DFT results

Crystal, Space group, Case, Method, "Share of the lattice thermal conductivity that is tunnelling between modes at 300 K by the Boltzmann equation in a learned potential, with one element's mass changed [%]", "Share of the heat-carrying phonons' scattering that is by four-phonon collisions at 300 K by the Boltzmann equation in a learned potential, with one element's mass changed [%]", "Free path beyond which half of the heat is carried at 300 K by the Boltzmann equation in a learned potential, with one element's mass changed [nm]", "Lattice thermal conductivity along a at 300 K by the Boltzmann equation in a learned potential, with one element's mass changed [W/(m K)]", "Lattice thermal conductivity along b at 300 K by the Boltzmann equation in a learned potential, with one element's mass changed [W/(m K)]", "Lattice thermal conductivity along c at 300 K by the Boltzmann equation in a learned potential, with one element's mass changed [W/(m K)]"
TaVO5, #31, "temperature: 300, mass of: Ta, mass: 50.9", "Boltzmann equation in PET-MAD, on a structure that the potential relaxed and DFT didn't, with Ta's mass set to 50.9", 14.42, 12.1, 4.8, 5.97, 4.61, 2.45
Na6MgBr8, #225, "temperature: 300, mass of: Na, mass: 80.0", "Boltzmann equation in PET-MAD, on a structure that the potential relaxed and DFT didn't, with Na's mass set to 80", 27.79, 14.9, 6.2, 0.75, 0.75, 0.75
Li2Zn3Ge3O4N4, #81, "temperature: 300, mass of: Li, mass: 69.0", "Boltzmann equation in PET-MAD, on a structure that the potential relaxed and DFT didn't, with Li's mass set to 69", 1.44, 4.1, 93.5, 17.96, 17.96, 9.47
Mg2SeS, R-3m, "temperature: 300, mass of: Se, mass: 32.1", "Boltzmann equation in PET-MAD, on a structure that the potential relaxed and DFT didn't, with Se's mass set to 32.1", 4.53, 20.2, 9.5, 7.31, 7.31, 8.51
Li2Ge2O5, Imm2, "temperature: 300, mass of: Li, mass: 23.0", "Boltzmann equation in PET-MAD, on a structure that the potential relaxed and DFT didn't, with Li's mass set to 23", 1.60, 5.1, 42.2, 32.43, 9.43, 6.59
NbSbO5, #9, "temperature: 300, mass of: Sb, mass: 92.9", "Boltzmann equation in PET-MAD, on a structure that the potential relaxed and DFT didn't, with Sb's mass set to 92.9", 3.00, 3.0, 55.6, 9.68, 12.53, 14.97
Ag2ZnSiTe4, I-4, "temperature: 300, mass of: Ag, mass: 197.0", "Boltzmann equation in PET-MAD, on a structure that the potential relaxed and DFT didn't, with Ag's mass set to 197", 5.45, 17.7, 69.8, 1.14, 1.14, 1.16
NaYMg4Se6, P-3m1, "temperature: 300, mass of: Na, mass: 39.1", "Boltzmann equation in PET-MAD, on a structure that the potential relaxed and DFT didn't, with Na's mass set to 39.1", 2.00, 16.0, 28.6, 7.48, 7.48, 2.45
Mg2ZnO3, #71, "temperature: 300, mass of: Zn, mass: 24.3", "Boltzmann equation in PET-MAD, on a structure that the potential relaxed and DFT didn't, with Zn's mass set to 24.3", 3.00, 10.0, 31.4, 29.39, 25.89, 26.46
HfSnO4, #65, "temperature: 300, grain: 20, mass of: Sn, mass: 178.5", "Boltzmann equation in PET-MAD, on a structure that the potential relaxed and DFT didn't, with Sn's mass set to 178.5", 1.00, 4.0, 67.0, 26.67, 27.06, 43.78
Y2O2Te, I4/mmm, "temperature: 300, grain: 20, mass of: O, mass: 32.0", "Boltzmann equation in PET-MAD, on a structure that the potential relaxed and DFT didn't, with O's mass set to 32", 1.14, 12.2, 15.6, 14.89, 14.89, 4.93
Mg11HgAs8, #5, "temperature: 300, mass of: Hg, mass: 24.3", "Boltzmann equation in PET-MAD, on a structure that the potential relaxed and DFT didn't, with Hg's mass set to 24.3", 15.60, 9.0, 78.1, 2.60, 2.34, 2.55
CaTaNbO4, Pma2, "temperature: 300, mass of: Nb, mass: 181.0", "Boltzmann equation in PET-MAD, on a structure that the potential relaxed and DFT didn't, with Nb's mass set to 181", 1.16, 3.7, 98.4, 37.05, 11.09, 39.01
La2Mn2O7, #227, "temperature: 300, mass of: La, mass: 175.0", "Boltzmann equation in PET-OMat, on a structure that the potential relaxed and DFT didn't, with La's mass set to 175", 11.47, 8.7, 22.3, 4.67, 4.67, 4.67
CdGa2SnP4, #82, "temperature: 300, mass of: Sn, mass: 28.1", "Boltzmann equation in PET-MAD, on a structure that the potential relaxed and DFT didn't, with Sn's mass set to 28.1", 0.37, 12.8, 379.9, 18.75, 18.75, 15.86
InAlO3, #194, "temperature: 300, grain: 20, mass of: In, mass: 69.7", "Boltzmann equation in PET-MAD, on a structure that the potential relaxed and DFT didn't, with In's mass set to 69.7", 1.10, 2.4, 83.0, 36.22, 36.22, 26.55
PbY3BiSi3O13, P63, "temperature: 300, mass of: Bi, mass: 88.9", "Boltzmann equation in PET-MAD, on a structure that the potential relaxed and DFT didn't, with Bi's mass set to 88.9", 55.57, 13.5, 2.5, 0.96, 0.96, 1.77
ZnGa2Te4, #82, "temperature: 300, mass of: Zn, mass: 200.6", "Boltzmann equation in PET-MAD, on a structure that the potential relaxed and DFT didn't, with Zn's mass set to 200.6", 0.75, 7.9, 107.7, 4.42, 4.42, 4.20
CdAsP, P41212, "temperature: 300, mass of: As, mass: 121.8", "Boltzmann equation in PET-MAD, on a structure that the potential relaxed and DFT didn't, with As's mass set to 121.8", 2.75, 10.9, 140.3, 4.47, 4.47, 3.58
Pt2GeP2S, #4, "temperature: 300, mass of: Ge, mass: 31.0", "Boltzmann equation in PET-MAD, on a structure that the potential relaxed and DFT didn't, with Ge's mass set to 31", 0.15, 3.8, 179.0, 33.27, 33.53, 32.37
CsCu3In6SiTe13, R3, "temperature: 300, mass of: Cs, mass: 204.4", "Boltzmann equation in PET-MAD, on a structure that the potential relaxed and DFT didn't, with Cs's mass set to 204.4", 9.58, 10.2, 66.2, 0.96, 0.96, 0.90
LaRhO3, #63, "temperature: 300, mass of: La, mass: 89.0", "Boltzmann equation in PET-MAD, on a structure that the potential relaxed and DFT didn't, with La's mass set to 89", 1.52, 4.3, 39.5, 24.44, 13.11, 18.07
HfIrAs, #216, "temperature: 300, mass of: As, mass: 28.1", "Boltzmann equation in PET-MAD, on a structure that the potential relaxed and DFT didn't, with As's mass set to 28.1", 0.38, 5.0, 85.0, 18.70, 18.70, 18.70
AuAlO2, #194, "temperature: 300, mass of: Au, mass: 23.0", "Boltzmann equation in PET-MAD, on a structure that the potential relaxed and DFT didn't, with Au's mass set to 23", 0.72, 6.5, 34.1, 51.45, 51.45, 39.30
Sr2Al2TiGeB2O12, P-3, "temperature: 300, mass of: Ti, mass: 178.5", "Boltzmann equation in PET-MAD, on a structure that the potential relaxed and DFT didn't, with Ti's mass set to 178.5", 11.39, 7.7, 10.5, 5.24, 5.24, 1.68
KV4O10F, Cmc21, "temperature: 300, mass of: K, mass: 85.5", "Boltzmann equation in PET-MAD, on a structure that the potential relaxed and DFT didn't, with K's mass set to 85.5", 41.00, 12.0, 3.4, 0.70, 1.62, 1.55
Na2TaNbO4, #187, "temperature: 300, mass of: Na, mass: 6.9", "Boltzmann equation in PET-MAD, on a structure that the potential relaxed and DFT didn't, with Na's mass set to 6.9", 1.00, 4.0, 53.1, 47.13, 47.13, 4.75
rhombohedral LaAlO3, #167, "temperature: 300, grain: 20, mass of: Al, mass: 58.9", "Boltzmann equation in PET-MAD, on a structure that the potential relaxed and DFT didn't, with Al's mass set to 58.9", 5.03, 7.2, 8.4, 8.86, 8.86, 10.35
GaAlO3, P63/mmc, "temperature: 300, mass of: Ga, mass: 102.9", "Boltzmann equation in PET-MAD, on a structure that the potential relaxed and DFT didn't, with Ga's mass set to 102.9", 3.56, 3.8, 12.9, 13.56, 13.56, 11.23
CuBe2GaSe4, #82, "temperature: 300, mass of: Cu, mass: 7.0", "Boltzmann equation in PET-MAD, on a structure that the potential relaxed and DFT didn't, with Cu's mass set to 7", 0.25, 7.7, 155.8, 25.75, 25.75, 23.01
ZnGa2SnN4, #121, "temperature: 300, mass of: Sn, mass: 72.6", "Boltzmann equation in PET-MAD, on a structure that the potential relaxed and DFT didn't, with Sn's mass set to 72.6", 0.28, 4.4, 252.1, 80.98, 80.98, 80.19
Ca3CdCo8O16, #6, "temperature: 300, mass of: Cd, mass: 40.1", "Boltzmann equation in PET-MAD, on a structure that the potential relaxed and DFT didn't, with Cd's mass set to 40.1", 2.06, 3.6, 54.5, 12.87, 42.49, 16.79